Simulation summary

amorphous phase of Y2Si2O7, reaction Y-O + H2O → Y-OH + H-O of one molecule with one Y-O bond, at one 2.26 Å bond picked for a low product, with the attacked Y bonded to 8 O, and the leaving O to 1 Si and 2 Y at angles of 98° and 141° to the bond, with the molecule beside it, before it reacts; r²SCAN+rVV10 (remark: a learned potential made the glass; other bonds change too); distance from the attacked Y to the leaving O 2.31 Å; distance from the attacked Y to the molecule's O 2.43 Å; distance from the molecule's O to the transferred H 0.98 Å; distance from the leaving O to the transferred H 3.18 Å